First-principles data

We ran r2SCAN+U on CdMnO2 (P3m1) and found that its formation enthalpy is -1.59 eV per atom.
We ran r2SCAN on CsCl-type LiTl and found that its net magnetic moment μ is 0.00 μB/atom.